First-principles data

r2SCAN predicts that BaSrPt2Sn4 [Amm2] has a volume-normalized absorption cross section of a small nanosphere in water (400–700 nm) of 16 μm²/μm³ and a volume-normalized absorption cross section of a small nanosphere in water (700–1350 nm) of 8.9 μm²/μm³.
r2SCAN predicts that Al3CuIr2Zr3 [P-62m] has a volume-normalized absorption cross section of a small nanosphere in water (400–700 nm) of 13 μm²/μm³ and a volume-normalized absorption cross section of a small nanosphere in water (700–1350 nm) of 3.7 μm²/μm³.
r2SCAN predicts that AlGa4Zn3Sr2 [P-4m2] has a volume-normalized absorption cross section of a small nanosphere in water (400–700 nm) of 13 μm²/μm³ and a volume-normalized absorption cross section of a small nanosphere in water (700–1350 nm) of 7.4 μm²/μm³.
r2SCAN predicts that Zn3PtNi2La3 [P-62m] has a volume-normalized absorption cross section of a small nanosphere in water (400–700 nm) of 19 μm²/μm³ and a volume-normalized absorption cross section of a small nanosphere in water (700–1350 nm) of 5.0 μm²/μm³.
r2SCAN predicts that Co2Sc3Si7 [Cmmm] has a volume-normalized absorption cross section of a small nanosphere in water (400–700 nm) of 13 μm²/μm³ and a volume-normalized absorption cross section of a small nanosphere in water (700–1350 nm) of 5.1 μm²/μm³.
r2SCAN predicts that Sn2Rh2Mg7 [Immm] has a volume-normalized absorption cross section of a small nanosphere in water (400–700 nm) of 16 μm²/μm³ and a volume-normalized absorption cross section of a small nanosphere in water (700–1350 nm) of 6.2 μm²/μm³.
r2SCAN gives TmNi4Cd [F-43m] a volume-normalized absorption cross section of a small nanosphere in water (400–700 nm) of 22 μm²/μm³ and a volume-normalized absorption cross section of a small nanosphere in water (700–1350 nm) of 4.0 μm²/μm³.
r2SCAN predicts that ZnIrRhSc [F-43m] has a volume-normalized absorption cross section of a small nanosphere in water (400–700 nm) of 18 μm²/μm³ and a volume-normalized absorption cross section of a small nanosphere in water (700–1350 nm) of 6.3 μm²/μm³.
r2SCAN gives SnMgEr [I4/mmm] a volume-normalized absorption cross section of a small nanosphere in water (400–700 nm) of 14 μm²/μm³ and a volume-normalized absorption cross section of a small nanosphere in water (700–1350 nm) of 7.0 μm²/μm³.
r2SCAN predicts that In6Cu6Sc [Immm] has a volume-normalized absorption cross section of a small nanosphere in water (400–700 nm) of 10 μm²/μm³ and a volume-normalized absorption cross section of a small nanosphere in water (700–1350 nm) of 4.6 μm²/μm³.
r2SCAN gives Cu2Pt5Pd4 [C2/m] a volume-normalized absorption cross section of a small nanosphere in water (400–700 nm) of 13 μm²/μm³ and a volume-normalized absorption cross section of a small nanosphere in water (700–1350 nm) of 2.3 μm²/μm³.
r2SCAN predicts that In7CuLa2 [P4mm] has a volume-normalized absorption cross section of a small nanosphere in water (400–700 nm) of 12 μm²/μm³ and a volume-normalized absorption cross section of a small nanosphere in water (700–1350 nm) of 4.1 μm²/μm³.
r2SCAN gives ZnPt3Co2 [P4/mmm] a volume-normalized absorption cross section of a small nanosphere in water (400–700 nm) of 13 μm²/μm³ and a volume-normalized absorption cross section of a small nanosphere in water (700–1350 nm) of 4.6 μm²/μm³.
r2SCAN predicts that Nb5Ge [Cmmm] has a volume-normalized absorption cross section of a small nanosphere in water (400–700 nm) of 12 μm²/μm³ and a volume-normalized absorption cross section of a small nanosphere in water (700–1350 nm) of 3.2 μm²/μm³.
r2SCAN gives La3Mg3Pt2Au [P-62m] a volume-normalized absorption cross section of a small nanosphere in water (400–700 nm) of 24 μm²/μm³ and a volume-normalized absorption cross section of a small nanosphere in water (700–1350 nm) of 5.6 μm²/μm³.
r2SCAN gives Pt5Sr2Si3 [Ibam] a volume-normalized absorption cross section of a small nanosphere in water (400–700 nm) of 24 μm²/μm³ and a volume-normalized absorption cross section of a small nanosphere in water (700–1350 nm) of 4.8 μm²/μm³.